Calculated properties

According to hybrid DFT (HSE06), Cd3S2Se in Fdd2 has a calculated minimum direct band gap of 1.847 eV.

According to DFT-PBEsol, Ti4AlC2S in P-6m2, hexagonal has a bulk elastic modulus of 163 GPa.

According to hybrid DFT (HSE06), germanium replacing indium (site 3 of 3) in ordered CuIn0.75Al0.25Se2 in P1, triclinic (on 1 of 6 sublattice sites) (remark: doubtful) has a substitution energy of 1.93 eV.

At the DFT (r2SCAN) level, CrRh6Ga in P4/mmm, tetragonal shows a density of states within about 0.4 eV of the Fermi energy of 0.915 states/eV per atom, a spin polarisation of the electronic states near the Fermi level of 17.51 % and a maximum site-projected spin moment of 2.330 μ_B.

At the DFT (LDA) level, Ca2H3Br in P-3m1, trigonal (remark: doubtful: it includes the strain energy of another functional's geometry) shows a ΔEf of -1.17 eV per atom.

At the TM level, a neutral magnesium vacancy defect in MgLa2YO in P4/mmm, tetragonal (pure-element reservoirs, 40-atom supercell) (remark: doubtful: it includes the strain energy of another functional's geometry) shows a ΔEf of 2.12 eV.

At the WC level, Ni3CuAl2 in P4/mmm, tetragonal (remark: doubtful: the average over energy may be far from the value at the Fermi level itself, and can even change the other way) shows a density of states within about 0.4 eV of the Fermi energy of 0.473 states/eV per atom.

At the DFT (r2SCAN) level, the (100) surface of CdZnSSe in Pmn21 (14.2 Å film) shows an electron affinity (EA) of 4.01 eV.

At the hybrid DFT (HSE06) level, the (010) surface of NbPtGe in P21/m (3.9 Å film) (remark: doubtful: it includes the strain energy of another functional's geometry) shows a surface formation energy of 1.81 J/m^2.

According to hybrid DFT (HSE06), the (100) surface of CoCu4Al5 in C2/m, monoclinic (film thickness 5.0 Å) has a density of states within about 0.2 eV of the Fermi energy of 0.392 states/eV per atom.

At the hybrid DFT (HSE06) level, Be substituting for Cu in MgCu2SiSe4 in Pmn21 (1 in 8) (remark: doubtful: the cell isn't fully relaxed) shows a substitution energy of 1.26 eV.

According to DFT-PBEsol, Cr substituting for V in D022 VPt3 in I4/mmm (1 in 9) has a substitution energy of 0.94 eV.

According to DFT (r2SCAN), arsenic replacing aluminum (next to 2 Al and 10 Pt) in Pt5Al3 in Pbam, orthorhombic (on 1 of 12 sublattice sites) has a substitution energy of 3.05 eV.

At the SOGGA level, Ca4ZnSn2 in R-3m shows a calculated E_gap (HOMO-LUMO) of 0.000 eV.

According to DFT (r2SCAN), neutral indium on the aluminum site (site 1 of 4) in In2Al4N3P3 in P1, triclinic (pure-element reservoirs, 24-atom supercell) has a ΔEf of 2.25 eV.

According to TPSS, Cd5SeS2Te2 in Cm (remark: doubtful: it includes the strain energy of another functional's geometry) has an energy of mixing ΔE_mix (reference states: Cd5S3Te2 and Cd5Se3Te2, both in space group Imm2) of 1.653 meV per atom.

According to hybrid DFT (HSE06), the (110) surface of ordered In0.5Al0.5P in I-42d, tetragonal (film thickness 4.0 Å) has a calculated minimum direct band gap of 2.941 eV. As measured, In0.5Al0.5P (alloy, F-43m) has a smallest direct gap of 2.61 eV (film, 6e+17 carriers per cm³, p-type cladding layer in laser structure, photoreflectance).

At the rVV10 level, a 2D slab of SnBiSe in P3m1, trigonal (2 monolayers) shows a cleavage energy of 1.03 J/m^2.

According to vdW-DF2, Ti2Rh4Ni2B in I4/mmm, tetragonal has a density of states within about 0.2 eV of the Fermi energy of 0.648 states/eV per atom.

At the hybrid DFT (HSE06) level, a (101) thin film of Y5RuAg4 (roughly 10 angstroms thick, using the ordered phase's crystallographic axes, outermost silver atoms replaced by gold) shows an electron work function of 3.49 eV.

According to hybrid DFT (HSE06), WTaMoRu5 in Cm, monoclinic has a mean atomic volume of 14.4 Å³ per atom.

At the DFT (r2SCAN) level, a neutral potassium vacancy defect (18-fold site) in K3Au3As2 in R-3m, rhombohedral (supercell of 32 atoms) shows a mean outward relaxation of the nearest neighbours around the defect of -0.033 Å and a largest atomic shift in the host crystal of 0.273 Å.

At the r2SCAN+SOC level, the (11-20) surface of AuCu2InSn4 in P-3m1, trigonal (film thickness 10.8 Å) shows a density of states within about 0.2 eV of the Fermi energy of 0.407 states/eV per atom.

At the DFT-PBEsol level, the (001) surface of Sr4O3F2 in C2/m, monoclinic (film thickness 15.3 Å) shows a surface formation energy of 0.32 J/m^2.

According to DFT (LDA), Zr4C2SbS in P-6m2, hexagonal has a density of states within about 0.4 eV of the Fermi energy of 0.392 states/eV per atom.

At the SevenNet-l3i5 (machine-learned potential) level, ordered RbMg0.5Cd0.5F3 in Fm-3m, cubic shows a lowest q = 0 optical phonon frequency ν_opt (minus sign if imaginary) of 69.85 cm-1.

According to DFT-PBEsol, aluminum replacing zinc (site 1 of 2) in ordered Cd0.2Hg0.4Zn0.4Se in Cm, monoclinic (on 1 of 6 sublattice sites) has a calculated E_gap (HOMO-LUMO) of 0.000 eV.

According to HSE12s, the (110) surface of MgAu2Bi in P4/mmm, tetragonal (film thickness 7.3 Å) has a calculated Eg of 0.00 eV.

At the DFT-PBEsol level, CoPt3Ni4 in P4/mmm, tetragonal shows an a-axis length of 2.651 Å and a c-axis lattice parameter of 14.00 Å.

According to r2SCAN+SOC, La3Y5S8 in R-3m, rhombohedral has a density of states within about 0.4 eV of the Fermi energy of 0.482 states/eV per atom.

According to HISS+SOC, the (110) surface of TiTe in Pnma (9.7 Å film) (remark: doubtful) has a calculated Eg of 0.44 eV.

At the DFT-PBEsol level, the (11-20) surface of Be6NiZn in R-3m, rhombohedral (film thickness 9.2 Å) shows an electron work function of 5.07 eV.